1. tetragonal Hf-Co-Al compound HfCo3Al2 (P4/mmm): PBEsol V/N 12.5 Å³/atom
2. tetragonal Ge2Si (I41/amd), +1% biaxial strain in the (110) plane: MS2 V/N 22.1 Å³/atom